DFT results

Q: What does r2SCAN give for a Ga atom (bonded to 4 O; 3.08 Å from the defect) at interstitial H (charge +1; as a hydroxyl; nearest metals Zn at 2.5 Å, Ga at 2.5 Å, In at 2.6 Å, In at 2.8 Å and In at 2.9 Å) in amorphous In-Ga-Zn-O (In:Ga:Zn = 3:1:2) (remark: such values missed their lab check; a learned potential made the glass)?
A: The quadrupole coupling C_Q of ⁷¹Ga is 12.0 MHz and the field-gradient asymmetry η is 0.28.

Q: What does r2SCAN give for a Ga atom (bonded to 5 O; to 6 O without the defect; 2.33 Å from the defect) at an O vacancy holding one H (charge -1; as H on metal; the missing O was bonded to 2 In, 1 Ga and 1 Zn; nearest metals In at 1.3 Å, In at 2.1 Å, Ga at 2.3 Å, Zn at 2.7 Å and Ga at 3.4 Å) in amorphous InGaZnO4 cooled from the melt at 3 K/ps (remark: such values missed their lab check; a learned potential made the glass; metals trap two of the electrons, and in HSE06 such forms are almost never as stable as charge +1)?
A: The quadrupole coupling C_Q of ⁷¹Ga is -11.1 MHz and the field-gradient asymmetry η is 0.79.

Q: What does LAK on r²SCAN geometries give for a Ga atom (bonded to 4 O; 3.21 Å from the defect) at interstitial H (charge -1; as H on metal; nearest metals Ga at 1.6 Å, Zn at 1.9 Å, Zn at 2.3 Å, In at 3.0 Å and Zn at 3.2 Å) in amorphous In-Ga-Zn-O (In:Ga:Zn = 1:1:2) (remark: such values missed their lab check; a learned potential made the glass; usually not the lowest form at this charge; includes a lasting rearrangement of the glass)?
A: The quadrupole coupling C_Q of ⁷¹Ga is -13.1 MHz.

Q: What does LAK on r²SCAN geometries give for a Ga atom (bonded to 5 O; 2.83 Å from the defect) at an O vacancy holding one H (charge -1; as H on metal; the missing O was bonded to 3 Ga; nearest metals Ga at 1.8 Å, Ga at 2.2 Å, Ga at 2.4 Å, Ga at 2.8 Å and Zn at 3.2 Å) in amorphous In-Ga-Zn-O (In:Ga:Zn = 1:4:1) (remark: such values missed their lab check; a learned potential made the glass; it may ionize in a larger cell; metals trap two of the electrons, and in HSE06 such forms are almost never as stable as charge +1; the sign means little, as η is near 1)?
A: The quadrupole coupling C_Q of ⁷¹Ga is 16.4 MHz.

Task: estimate the LAK on r²SCAN geometries result for a Ga atom (bonded to 4 O at 1.82 to 1.87 Å) (the lower in coupling of 2 such) in amorphous In-Ga-Zn-O (In:Ga:Zn = 1:2:1) (quenched, defect-free, sample ID 3) (remark: such values missed their lab check; a learned potential made the glass).
Answer: quadrupole coupling C_Q of ⁷¹Ga -10.4 MHz

Q: What does r2SCAN give for a Ga atom (bonded to 5 O; to 4 O without the defect; 3.80 Å from the defect) at interstitial H (charge -1; as a hydroxyl; nearest metals In at 2.4 Å, In at 2.5 Å, Ga at 2.8 Å, In at 2.9 Å and In at 3.0 Å) in amorphous In-Ga oxide (In:Ga = 1:1) (remark: such values missed their lab check; a learned potential made the glass; it may ionize in a larger cell; metals trap two of the electrons, and in HSE06 such forms are almost never as stable as charge +1; includes a lasting rearrangement of the glass)?
A: The quadrupole coupling C_Q of ⁷¹Ga is 20.7 MHz and the field-gradient asymmetry η is 0.81.

Q: What does r2SCAN give for a Ga atom (bonded to 4 O; 2.70 Å from the defect) at interstitial H (charge +1; as a hydroxyl; nearest metals In at 2.7 Å, Ga at 2.7 Å, In at 2.8 Å, In at 2.8 Å and Ga at 3.2 Å) in amorphous In-Ga-Zn oxide (In:Ga:Zn = 4:2:3) (remark: such values missed their lab check; a learned potential made the glass)?
A: The quadrupole coupling C_Q of ⁷¹Ga is 9.7 MHz and the field-gradient asymmetry η is 0.70.

Q: What does r²SCAN with semicore states give for a Ga atom (bonded to 4 O at 1.86 to 1.92 Å) in amorphous In-Ga-Zn-O (In:Ga:Zn = 2:2:1) (quenched, defect-free, sample ID 1) (remark: such values missed their lab check; a learned potential made the glass; the sign means little, as η is near 1)?
A: The quadrupole coupling C_Q of ⁷¹Ga is -15.5 MHz.

Q: What does r2SCAN give for a Ga atom (bonded to 4 O at 1.81 to 1.96 Å) in amorphous In-Ga-Zn oxide (In:Ga:Zn = 1:1:4) (defect-free, quenched sample 4) (remark: such values missed their lab check; a learned potential made the glass)?
A: The quadrupole coupling C_Q of ⁷¹Ga is -24.0 MHz and the field-gradient asymmetry η is 0.57.

Q: What does r2SCAN give for a Ga atom (bonded to 5 O; 3.72 Å from the defect) at interstitial H (charge -1; as H on metal; nearest metals Ga at 1.5 Å, Ga at 2.9 Å, Ga at 2.9 Å, Ga at 3.0 Å and Ga at 3.0 Å) in amorphous Ga2O3 (remark: such values missed their lab check; a learned potential made the glass; usually not the lowest form at this charge; includes a lasting rearrangement of the glass)?
A: The quadrupole coupling C_Q of ⁷¹Ga is 13.0 MHz and the field-gradient asymmetry η is 0.49.

Q: What does r2SCAN give for a Ga atom (neighbours O at 1.79, 1.87 and 1.87 Å; H at 1.60 Å; nearest metal In at 3.04 Å; 1.6 Å from the defect) at an O vacancy holding one H (charge +1; as H on metal; the missing O was bonded to 2 In and 1 Ga; nearest metals Ga at 1.7 Å, In at 2.1 Å, In at 3.3 Å, In at 3.5 Å and Ga at 3.6 Å) in amorphous In-Ga-Zn-O (In:Ga:Zn = 2:3:1) (remark: such values missed their lab check; a learned potential made the glass)?
A: The quadrupole coupling C_Q of ⁷¹Ga is -21.0 MHz and the field-gradient asymmetry η is 0.77.

Q: What does LAK on r²SCAN geometries give for a Ga atom (bonded to 5 O; 3.48 Å from the defect) at interstitial H (charge -1; as a hydroxyl; nearest metals Ga at 2.3 Å, Zn at 2.4 Å, Ga at 2.5 Å, Ga at 2.6 Å and Ga at 2.7 Å) in amorphous Ga-Zn oxide (Ga:Zn = 5:1) (remark: such values missed their lab check; a learned potential made the glass; metals trap two of the electrons, and in HSE06 such forms are almost never as stable as charge +1; includes a lasting rearrangement of the glass)?
A: The quadrupole coupling C_Q of ⁷¹Ga is 12.1 MHz.